Calculated properties

r2SCAN gives the recoil ejection of AlH from the surface of surface obtained by adding 3.6 H atoms per nm² to bare Al(111) (center-of-mass impulse on AlH along the outward normal, with its Al atom 1.61 Å below the highest atom and 6 Al-Al bonds to the substrate, cell area 0.83 nm², T = 0 K) a mean length of its Al-Al bonds to the surface (before the kick) of 2.83 Å, a Al-H bond length within the group (before the kick) of 1.61 Å, a total Bader charge of the group (before the kick) of 0.23 e, a Bader charge of the kicked Al (before the kick) of 0.91 e and a mean Bader charge of the Al bonded to it (before the kick) of 0.05 e.